DFT results

amorphous Si2N2O, reaction Si-N + NH3 → Si-NH2 + H-N of one molecule with one Si-N bond, at one 1.87 Å bond picked for a low product, with the attacked Si bonded to 1 O and 3 N, and the leaving N to 3 Si at angles of 89° and 153° to the bond; r2SCAN on r2SCAN+rVV10 geometries (remark: the same calculation in r2SCAN+rVV10 missed its lab check on reaction energies; a learned potential made the glass); energy of reaction from the separated gas molecule and glass, negative when energetically favored -0.86 eV
clean Mo(110), reaction [C5H7O2]* + Mo(C6H6)2 → [C5H7O2]Mo(C6H6)* + C6H6 at a full inhibitor layer of acetylacetone (enol) (bound by Hacac → C5H7O2* + ½ H2; 3.3 per nm²), cell footprint 1.54 nm²; r2SCAN+rVV10 (remark: not checked against measurements; a structure isn't fully relaxed; the separated products may be too high); overall reaction energy, separated reactants to separated products 1.91 eV
reaction Al(Me-amd)* → Al* + Me-amd* on Ru(0001), Me-amd: N,N'-dimethylacetamidinate; rev-vdW-DF2 (remark: this method puts whole depositions too far uphill); reaction energy at infinite separation of the adsorbed species 0.23 eV
amorphous Al2O3 surface bearing 7.2 OH groups per nm², reaction O-H* + WCl5 → O-WCl4* + HCl at a full inhibitor layer of (dimethylamino)trimethylsilane (bound by SiMe3(NMe2) + H* → SiC3H9* + C2H7N; 2.7 per nm²), less one molecule per cell,, cell footprint 1.11 nm²; rev-vdW-DF2//r2SCAN+rVV10 (remark: not checked against measurements; one patch of a glass that a learned potential made; the slab has a lower form); reaction energy with the products still adsorbed, referenced to the separated reactants -1.76 eV; overall reaction energy, separated reactants to separated products -1.32 eV
pristine C54-TiSi2(001), reaction HfCl4 → HfCl3* + Cl* at a full inhibitor layer of bis(dimethylamino)dimethylsilane (bound by SiMe2(NMe2)2 → SiC4H12N* + C2H6N*; 1.3 per nm²), less one molecule per cell,, cell footprint 1.57 nm²; optB88-vdW//r2SCAN+rVV10 (remark: not checked against measurements; its electronic state is in doubt; the slab has a lower form); reaction energy with the products still adsorbed, referenced to the separated reactants -3.56 eV
clean W(110), reaction Hf(MeCp)2Me(OMe) → Hf(MeCp)2(OMe)* + Me* (Hf(MeCp)2Me(OMe) = methoxo(methyl)bis(methylcyclopentadienyl)hafnium) at a full inhibitor layer of 3-hexyne (bound by hexyne → C6H9* + ½ H2; 3.4 per nm²), less one molecule per cell,, cell footprint 1.48 nm²; rev-vdW-DF2//r2SCAN+rVV10 (remark: not checked against measurements); reaction energy with the products still adsorbed, referenced to the separated reactants 0.66 eV
reaction Ni(CH3CH(CH2)NCHCHNCH(CH3)CH3)(iPr-dad)* → Ni(iPr-dad)* + CH3CH(CH2)NCHCHNCH(CH3)CH3* on Ni-terminated δ-Ni2Si(100) (axes b < a < c), iPr-dad: 1,4-diisopropyl-1,4-diazabutadiene; optB88-vdW//rev-vdW-DF2 (remark: this method puts whole depositions too far uphill); reaction energy at infinite separation of the adsorbed species -0.50 eV
the reaction CH2NH* → CH2* + NH* on Hf/N-terminated HfN(100); rev-vdW-DF2 (remark: not checked against measurements; the program warned about an electronic state); reaction energy at infinite separation of the adsorbed species 0.54 eV